Tl3In2Cl2Br3 (space group #8) by LDA → atomic volume 31.9 A^3/atom
Mn2BiS (space group #166) by PBEsol → stiffness matrix element C12 46.11 GPa, stiffness matrix element C13 44.25 GPa, stiffness matrix element C33 109.8 GPa, stiffness matrix element C44 56.01 GPa, maximum spin magnetic moment on a single atom 3.216 μB, Poisson's ratio (Voigt–Reuss–Hill average) 0.266